Calculated properties

tetragonal Y5PdTe4 in I4/m was studied in PBEsol, where its calculated band gap equals 0.0 eV.

TaNb3Ir8 in P1 was studied in PBEsol+DMFT, where its largest lasting moment of a d shell in the paramagnet equals 0.084 μB, its largest instantaneous moment of a d shell equals 1.692 μB and its mass enhancement of the quasiparticles equals 1.022.

A neutral Au-on-Pd antisite (site 1 of 6) in Pd15AuIn4 in P4/mmm (40-atom cell, from the pure elements) was studied in r2SCAN+SOC (remark: doubtful: it includes the strain energy of another functional's geometry), where its formation energy equals -0.2 eV.

Within HSE06, a (100)-oriented surface of orthorhombic YBO2Se in Cmc21 (8.4 Å film) is found to have a surface energy of 0.4 J/m2.

A (11-20)-oriented surface of trigonal SrGeTeO6 in P312 (5.1 Å film) was studied in LDA, where its calculated smallest direct gap equals 2.132 eV.

Within HSE06, a neutral In-on-Y antisite (site 2 of 2) in YIn3 in C2/m (36-atom cell) is found to have a density of states within about 0.4 eV of the Fermi level of 0.367 states/eV per atom.

Pb substituting for Ni in γ′-Ni3Al in Pm-3m (1 in 24) was studied in PBEsol, where its substitution energy equals 1.8 eV.

Within HSE06, Sc substituting for Bi (site 2 of 2) in GeBi4Te7 in P-3m1 (1 in 12) (remark: doubtful: it includes the strain energy of another functional's geometry) is found to have a substitution energy of -2.9 eV.

Bi substituting for Cd (site 2 of 3) in Cd5ZnO6 in C2/m (5% Bi) was studied in r2SCAN, where its lattice constant a equals 5.720 Å, its lattice constant b equals 9.916 Å, its lattice constant c equals 5.703 Å, its mean distance from the doped site to its 6 nearest neighbours equals 2.392 Å and its change in volume per atom equals 1.815 %.

Within r2SCAN+rVV10, the (110) surface of NiTaO4 in I41md (4.6 Å film) is found to have a calculated band gap of 1.3 eV.

Within r2SCAN, a (111)-oriented surface of cubic Cs2PoAt6 in Fm-3m (6.9 Å film) is found to have an ionization energy of 5.7 eV.

Zr substituting for Ca (site 1 of 3) in SrCa3Mg4 in P4/mmm (8.33% Zr) was studied in HSE06, where its density of states within about 0.4 eV of the Fermi level equals 0.668 states/eV per atom.

A (001)-oriented surface of monoclinic Nb2Ni7 in C2/m (5.9 Å film) was studied in PBEsol, where its work function equals 5.1 eV.

Within r2SCAN, orthorhombic InAl5SbAs5 in Pmm2 is found to have a mean electron effective mass of 0.32 m_e.

Within r2SCAN, rhombohedral Pt3Te2Se in R32 is found to have a formation energy of -0.1 eV/atom.

Platinum-site gold in tetragonal Mg2LaPt2 in I4/mmm (1 in 10) was studied in PBEsol, where its substitution energy equals 0.5 eV.